With DFT-r2SCAN, we obtain for LaMgO6SbSr(11-2) surface in P21, #4 (remark: may be polar) a γ_surf of 1.51 J m⁻².

Calculations on the (01-14) surface of Li2SrSiO4 in P3121 with DFT-r2SCAN yield a γ_surf of 1.10 J m⁻².

With DFT-r2SCAN, we obtain for the (0001) surface of CuTi6N3S6 in P-31m a γ_surf of 0.33 J m⁻².

With DFT-PBEsol, we obtain for Al2Ca2CuSi3(0001) surface in P3m1, #156 a γ_surf of 1.02 J m⁻².